Calculated properties

ωB97M-V//ωB97X-D3(BJ) run on the gas-phase dissociation MgCpPh⁻ → MgPh⁻ + Cp (remark: not checked against measurements) finished: dissociation energy at 0 K = 2.48 eV